First-principles data

At the RPBE on r²SCAN geometries level, Be solute in hexagonal TaN (P-6m2) (rich limits from the elemental reference phases or the onset of spontaneous vacancy formation, neglecting secondary compound phases) (remark: the same calculation in r2SCAN missed its lab check; may not be converged with the cell's size; this route is in doubt) shows a Q (V_N mechanism, equilibrium, Ta-rich, from the most stable site) of 5.40 eV and an activation energy for N-vacancy-mediated diffusion at equilibrium under N-rich conditions, referenced to the most stable site of 11.06 eV.

According to optB86b-vdW on r²SCAN geometries, dissolved Os in VN (P-6m2) (rich limits set by the pure elements or spontaneous vacancies, ignoring other compounds) (remark: the same calculation in r2SCAN missed its lab check; this route is in doubt) has an equilibrium activation energy Q for diffusion via N vacancies in the V-rich limit, measured from its lowest-energy site of 7.55 eV and an activation energy for N-vacancy-mediated diffusion at equilibrium under N-rich conditions, referenced to the most stable site of 15.76 eV.

According to PBEsol on r²SCAN geometries, dissolved In in ZrN (Fm-3m) (rich limits set by the pure elements or spontaneous vacancies, ignoring other compounds) (remark: the same calculation in r2SCAN missed its lab check) has a Q (V_N mechanism, equilibrium, Zr-rich, from the most stable site) of 4.99 eV and an activation energy for N-vacancy-mediated diffusion at equilibrium under N-rich conditions, referenced to the most stable site of 13.90 eV.

According to r2SCAN, Ag solute in hexagonal NbN (P-6m2) (rich limits from the elemental reference phases or the onset of spontaneous vacancy formation, neglecting secondary compound phases) (remark: this method missed its lab check; this route is in doubt) has a Q (V_N mechanism, equilibrium, Nb-rich, from the most stable site) of 8.32 eV and an activation energy for N-vacancy-mediated diffusion at equilibrium under N-rich conditions, referenced to the most stable site of 16.29 eV.